Computed values

* amorphous HfO2 with 6.7 OH per 100 Å², then with 6.7 OH per 100 Å² replaced by F, recoil ejection of HfF from the surface, outward normal recoil of the whole HfF group, 2 Hf-O and 3 Hf-F bonds to the surface, Hf 1.90 Å below the highest atom, 1.19 nm² cell at 0 K: HSE06 on r2SCAN geometries (remark: not checked against measurements; a learned potential made the glass) frozen-atom removal energy (to take neutral HfF far away with every atom frozen) 20.33 eV
* amorphous 2:1:1 indium-gallium-zinc oxide, mean spectrum of 8 random O atoms, pristine structure from quench run 5, 1 eV line broadening, absolute energy scale set by the measured peak of ZnO: LAK with a full core hole on r2SCAN geometries (remark: such values missed their lab check; a learned potential made the glass) onset of the O K-edge absorption (where the cross-section reaches 0.25 Mb) 531.89 eV, centroid of the O K-edge absorption (over 528 to 548 eV) 538.30 eV, peak energy of the O K-edge absorption (the only peak) 534.0 eV
* amorphous 3:1:1 indium-gallium-zinc oxide, In atom (bonded to 5 O; 3.84 Å from the defect) at an O vacancy holding one H (charge +1; as H on metal; the missing O was bonded to 2 In and 1 Ga; nearest metals Ga at 1.8 Å, In at 2.1 Å, In at 2.6 Å, In at 3.2 Å and In at 3.7 Å): r²SCAN (remark: such values missed their lab check, which had only other elements; a learned potential made the glass) quadrupole coupling C_Q of ¹¹⁵In 252 MHz, field-gradient asymmetry η 0.48
* amorphous indium-gallium oxide (2:1 In:Ga), Ga atom (bonded to 5 O; 3.89 Å from the defect) at an O vacancy with one H 2.8 Å away (charge -1; as H on metal; the missing O was bonded to 2 In and 2 Ga; the metals nearest to the vacant site are In at 1.8 Å, Ga at 1.9 Å, In at 2.2 Å, Ga at 2.5 Å and Ga at 3.6 Å): LAK on r2SCAN geometries (remark: such values missed their lab check; a learned potential made the glass; metals trap two of the electrons, and in HSE06 such forms are almost never as stable as charge +1; includes a lasting rearrangement of the glass) quadrupole coupling C_Q of ⁷¹Ga -16.7 MHz
* Zr (P63/mmc), Mn on Zr's site at the prismatic ⟨a⟩ edge dislocation, Burgers vector 1/3⟨11-20⟩, line along [0001], glide plane (1-100), one defect per 10.2 Å of line: GGA-PBEsol distance from Mn to its nearest atom (in the bulk) 3.08 Å, Löwdin charge of Mn (in the bulk) 0.61 e, Hirshfeld moment of Mn (in the bulk) 3.45 μB
* free-standing porous graphene (ten atoms of two edge-sharing hexagons removed, all 8 rim atoms singly H-terminated) with one H2S molecule on it: transition-state theory on rev-vdW-DF2 on r2SCAN+rVV10 geometries (remark: not checked against measurements; a lower path may be missing; rough, by a factor of ten or more; no tunnelling) log10 of the rate of crossing the barrier through the sheet in s⁻¹ (per opening, from the gas at 1 bar, 25 °C) -0.6, log10 of the rate of crossing the barrier through the sheet in s⁻¹ (per opening, from the gas at 1 bar, 400 °C) 2.8
* interstitial Mo in amorphous As2Se3, q = +3 e, Fermi level in mid-gap, arithmetic mean over the global-minimum sites of the cells: HSE06 on r2SCAN geometries (remark: not checked against measurements; a learned potential made the glass; the guest binds to a flaw of the glass in some cells) solution energy (against a free Mo atom) -3.81 eV
* surface reaction MoBr4* → MoBr3* + Br* on silicon-terminated Mo3Si(110) precovered with 3.7 N(CH3)2/nm², surface cell area 1.35 nm²: harmonic transition-state theory on RPBE//rev-vdW-DF2 (remark: the layer rearranges into a higher form than its reference, and a lower one may exist; the search may have missed a lower arrangement of the layer; may be too fast, as any rise to the separated fragments isn't counted; the reactant is unbound in this method, so this means little) log10 of the forward rate constant in s⁻¹ (200 °C) 9.2, log10 of the forward rate constant in s⁻¹ (300 °C) 9.8, log10 of the forward rate constant in s⁻¹ (400 °C) 10.1